DFT results

We ran LDA on a 2D slab of 2H-vanadium disulfide (3 layers thick) and found that its net moment is 0.00 μB/atom.
When a (110)-oriented slab of manganese iron germanide (MnFe$_{2}$Ge) (~8 Å thick) is calculated with PBEsol, the net moment is 1.64 μB/atom.
We ran vdW-DF-C09 on a (11$\bar{2}$0) slab of Co-Ni compound Co$_{3}$Ni (space group R$\bar{3}$m, no. 166) (7.3-Å-thick slab) and found that its net moment is 1.44 μB/atom.
We ran r²SCAN on a (0001)-oriented slab of Ti-Zn compound TiZn$_{3}$ (t ≈ 8 Å, outermost Zn atoms replaced with Cd) and found that its net moment is 0.24 μB/atom.
When the Ba-Fe-Cu-Ga compound Ba$_{2}$Fe$_{3}$CuGa$_{10}$ (space group Cm, no. 8) is calculated with MGGAC, the net moment is 0.39 μB/atom.
When vanadium tin platinum sulfide (VSn$_{2}$PtS$_{8}$) (space group Cm, no. 8) is calculated with r2SCAN+D3(BJ), the net moment is 0.08 μB/atom.
When a (100) slab of Co-Cu compound Co$_{3}$Cu$_{4}$ (space group I4mm, no. 107) (6.2-Å-thick slab) is calculated with r²SCAN, the net moment is 0.83 μB/atom.
When CoSb2O3Br2 (space group P-1) is calculated with r²SCAN (remark: not the ground state), the net moment is 0.38 μB/atom.
We ran PBEsol on a (010) slab of barium manganese fluoride (BaMnF$_{4}$) (space group Cmc2$_{1}$, no. 36) (22.6-Å-thick slab) (remark: not the ground state) and found that its net moment is 0.83 μB/atom.
When a (101)-oriented slab of Fe$_{2}$Co$_{4}$CGe$_{2}$ (thickness ≈ 12 Å, indexed as {111} in the underlying cubic cell, Rh substituted for the outermost Co) is calculated with r²SCAN, the net moment is 0.83 μB/atom.
When the (110) surface of CrIr (space group P4/mmm) (9.3 Å film) is calculated with r²SCAN (remark: doubtful: the cells may be in different spin or electronic states, so their differences needn't come from the stated change), the net moment is 1.33 μB/atom.
We ran r²SCAN on CuZn$_{2}$P$_{2}$O$_{8}$ (space group P$\bar{1}$, no. 2) and found that its net moment is 0.08 μB/atom.
When the Co-Pt-Ni compound CoPt$_{4}$Ni (space group P4/mmm, no. 123) is calculated with HSE06, the net moment is 0.71 μB/atom.
We ran r2SCAN+rVV10 on iron(II) niobate (FeNb$_{2}$O$_{6}$) (space group C2/m, no. 12) and found that its net moment is 0.44 μB/atom.
We ran r²SCAN on a (110) slab of Heusler TiCo$_{2}$Ge (4.1-Å-thick slab) (remark: doubtful) and found that its net moment is 0.24 μB/atom.
We ran PBEsol on the (110) surface of Ni3Cu (space group P4/mmm) (8.7 Å film) and found that its net moment is 0.46 μB/atom.
When a (001) slab of thallium nickelate (TlNiO$_{3}$) (space group Pnma, no. 62) (10.4-Å-thick slab) is calculated with r²SCAN, the net moment is 0.20 μB/atom.
When the Co-Pt compound Co$_{7}$Pt (space group Fm$\bar{3}$m, no. 225) is calculated with WC, the net moment is 1.50 μB/atom.
When the Rh-Co-Ir compound RhCo$_{3}$Ir$_{5}$ (space group Imm2, no. 44) is calculated with PBEsol (remark: doubtful), the net moment is 0.12 μB/atom.
When a (010) slab of Co-Cu-Al compound CoCu$_{5}$Al$_{4}$ (space group C2/m, no. 12) (7.9-Å-thick slab) is calculated with HSE06, the net moment is 0.19 μB/atom.
We ran HSE03 on a (010) slab of cotunnite-type europium(II) chloride (4.4-Å-thick slab) and found that its net moment is 2.33 μB/atom.
When Co4Ni6CuRu (space group I4/mmm) is calculated with PBEsol, the net moment is 0.96 μB/atom.
When a (11$\bar{2}$0) slab of manganese palladium sulfide (MnPdS$_{2}$) (space group R$\bar{3}$m, no. 166) (4.7-Å-thick slab) is calculated with r²SCAN, the net moment is 0.94 μB/atom.
We ran PBEsol on a (110) slab of cesium thallium ruthenium fluoride (Cs$_{2}$TlRuF$_{6}$) (space group Fm$\bar{3}$m, no. 225) (13.0-Å-thick slab) and found that its net moment is 0.10 μB/atom.